Simulation summary

Calculations on tetragonal LaSbS [No. 129] (without spin polarization) with r2SCAN+rVV10 yield a calculated bandgap of 0.0 eV.
With r²SCAN, we obtain for the (110) face of tetragonal Nb$_{4}$GaB [No. 124] a WF of 3.9 eV.
Calculations on Ba2Ru3O10 [C2/m] with r²SCAN yield a max. atomic moment of 1.44 μB, a magnetization of 0.00 T and an energy of the lowest non-ferromagnetic order relative to the ferromagnetic state of -90 meV per magnetic atom.
With r²SCAN, we obtain for ZrGeSb [P4/nmm] (remark: metallic, and in good metals electrons carry most of the heat) an electronic thermal conductivity from the Wiedemann–Franz law at 300 K of 32.00 W/(m K), an average sound velocity v$_{m}$ of 3.58 km/s, a maximum sound velocity over all directions of 5.56 km/s, a min. single-crystal sound speed (all directions) of 2.93 km/s, a longitudinal acoustic impedance of the polycrystalline aggregate of 39.6 MRayl and a minimum lattice thermal conductivity at 300 K (Cahill model) of 0.78 W/(m K).
With r²SCAN, we obtain for tetragonal ordered InSb$_{0.5}$P$_{0.5}$ [No. 115] an elastic shear modulus of 27 GPa and a Young modulus of 69 GPa.
With r²SCAN, we obtain for KSrTbWO6 [F-43m] an atomic volume of 14 A^3/atom.
With r2SCAN+rVV10, we obtain for pyrochlore Y$_{2}$Ti$_{2}$O$_{7}$ [No. 227] a surface energy of the most stable (001) termination of 1.58 J/m2.
With r2SCAN+rVV10, we obtain for CaCdW2O8 [I-4] an atomic volume of 13 A^3/atom.
With r2SCAN+rVV10, we obtain for rhombohedral BaIn [No. 166] a mass per unit volume of 4.64 g cm⁻³, an E$_{hull}$ (compound itself excluded from the hull) of 130 meV atom⁻¹, a cohesive energy per atom of 2.90 eV/atom and a total DOS at the Fermi energy of 0.74 per eV per atom.
With r²SCAN, we obtain for LuFe6Sn6 [P6/mmm] an elongation of the equilibrium crystal shape of 1.02, an equilibrium crystal shape (ECS) flatness of 1, a Wulff-averaged surface energy of 1.04 J/m2, a formation energy of a 5 nm nanoparticle of 0.085 eV/atom and a particle sphericity from the Wulff construction of 0.94.
Calculations on tetragonal CrGeO$_{4}$ [No. 109] with r2SCAN+U yield a magnetization M of 0.3 Bohr magnetons per atom.
Calculations on triclinic AuGa$_{15}$Se$_{40}$ [No. 1] with HSE yield a calculated bandgap of 1.2 eV.